First-principles data

CNTi3W in Imm2, point defect H_i[0], 30-site supercell | LDA | mean density of states in a window of roughly ±0.4 eV centred on EF: 0.526 states/eV per atom
Mo3NbS8 in Pmm2 | GFN1-xTB (tight binding) (remark: doubtful: it relaxed to a cell whose proportions differ from the given one's by over 8%) | mean density of states in a window of roughly ±0.4 eV centred on EF: 0.309 states/eV per atom
Sn4Ge3C in P-43m | PBE | mean density of states in a window of roughly ±0.4 eV centred on EF: 0.176 states/eV per atom | alloy formation enthalpy from the F-43m parent compounds SnGe and SnC: 148.8 meV per atom
Fe3MnNi12 in P4/mmm, point defect Co_Ni (site 2 of 5), Co doping level: 8.33% | r2SCAN | mean density of states in a window of roughly ±0.4 eV centred on EF: 0.569 states/eV per atom | spin polarization near EF: -46.51 % | total magnetic moment per cell: 21.96 μ_B | highest spin moment of any atom: 3.368 μ_B
breithauptite (NiSb) | RPBE | mean density of states in a window of roughly ±0.4 eV centred on EF: 0.582 states/eV per atom
Pt2Se3Te in P-3m1 | PBE+D3(BJ) | mean density of states in a window of roughly ±0.4 eV centred on EF: 0.326 states/eV per atom
ordered Sn0.25Ge0.75 in Cm, point defect V_Ge[0] (site 8 of 9), 24-site supercell | LDA | mean density of states in a window of roughly ±0.4 eV centred on EF: 0.219 states/eV per atom
Nb2W3 in Fmmm | r2SCAN | mean density of states in a window of roughly ±0.4 eV centred on EF: 0.523 states/eV per atom
Sc3Ta3Ga2N2 in Amm2 | RPBE | mean density of states in a window of roughly ±0.4 eV centred on EF: 0.483 states/eV per atom
cubic perovskite FeO3Sr in Pm-3m | PBEsol | mean density of states in a window of roughly ±0.4 eV centred on EF: 0.248 states/eV per atom | spin polarization near EF: -34.73 % | highest spin moment of any atom: 2.687 μ_B; vs experiment: ordered moment = 2.7 μB (cubic perovskite, for Fe, 77 K, stoichiometric, helical order)
ordered Hf0.375Zr0.625N in P-6m2, point defect Ti_Hf (site 2 of 2), Ti doping level: 16.7% | LDA | mean density of states in a window of roughly ±0.4 eV centred on EF: 0.258 states/eV per atom
CSiTaW in P-1, with +1.2% equibiaxial strain parallel to (001) in the ordered crystal's frame | PW91 | mean density of states in a window of roughly ±0.4 eV centred on EF: 0.409 states/eV per atom
rutile-type O2Ru, point defect Sb_Ru, 1 of 8 replaced | r2SCAN | mean density of states in a window of roughly ±0.4 eV centred on EF: 0.543 states/eV per atom
MoN in P63/mmc, point defect V_Mo[0] (site 2 of 2), 32-site supercell | optB88-vdW | mean density of states in a window of roughly ±0.4 eV centred on EF: 0.415 states/eV per atom
Mo2N5Nb2Ti in P3m1, substitutional vanadium impurity at the Mo site (site 1 of 2), V doping level: 16.7% | PBE | mean density of states in a window of roughly ±0.4 eV centred on EF: 0.356 states/eV per atom
Si2TaTi in P-6m2 | PBEsol | mean density of states in a window of roughly ±0.4 eV centred on EF: 0.501 states/eV per atom